At the rev-vdW-DF2 level, the band of the bend of HfH bonded to four O (one mode per cell) at the reacting site after the step O-Hf(OMe)3* → O-HfH(OMe)2* + H2C=O (earlier: Hf(OMe)4 monomer binds at O-H and loses OMe as MeOH) on α-cristobalite SiO2(101) slab bearing 4.9 single silanols (≡Si-OH) per square nanometer of surface (1.6 nm² surface cell) (remark: not checked against measurements; the product may have lower forms) shows an infrared intensity (per cell, field normal to the surface) of 0.0 km/mol. At the r²SCAN+rVV10//rev-vdW-DF2 level, HCOOH on the (321) surface of molybdenum precovered with 6.3 bromine atoms per nm² (supercell area of 1.11 nm²) (remark: the same calculation in rev-vdW-DF2 missed its lab check on clean surfaces) shows an adsorption energy (negative if bound) of -1.21 eV and a change in adsorption energy from the clean surface (positive if weaker) of 0.84 eV. At the r²SCAN-D4/SMD//B3LYP-D4 level, the aqueous cleavage of the Si-C bond of Si(OH)3-CH2F (a cluster model of a low-k film, as made or after a plasma) by acid hydrolysis with H3O⁺ (3 further explicit waters, etchant at 1 mol/L, an alternative to the lowest path found, associative path) (remark: this method missed its lab check; probably too high, as the hydronium must stay beside the bond) shows a Gibbs energy barrier at 25 °C (largest rise from the reactants or any minimum reached first) of 175.2 kJ/mol. At the PBEsol ΔSCF on r²SCAN geometries level, S on As's site next to a vacancy of Ga in CuAu-I ordered InGaAs2 (space group P-4m2) (In and Ga in alternate (001) planes (the real alloy is mostly random), charge -2, atom: Ga with 1 S at 2.35 Å and 3 As at 2.46 to 2.48 Å, 2.4 Å from the defect) (remark: such values missed their lab check, which had only other elements; one k-point can split like atoms by about 0.3 eV) shows a core-level Ga 2p binding-energy shift (relative to the perfect crystal) of -0.18 eV.